First-principles data

formula, space group, case, theory, remark, ²⁹Si isotropic hyperfine coupling constant [MHz], ²⁹Si dipolar hyperfine coupling T (A∥ = a_iso + 2T) [MHz]
diamond cubic silicon, #227, "In–vacancy pair (VSi–InSi), charge 0, spin 1/2, about C2h symmetry, nucleus: Si with 4 Si at 2.35 to 2.36 Å, 3.91 Å from the atom with the most spin, mean of 4 alike", DD-PBE0 on HSE06 geometries, sensitive to the k-mesh; the isotropic part lacks core polarization, -8.47, -2.75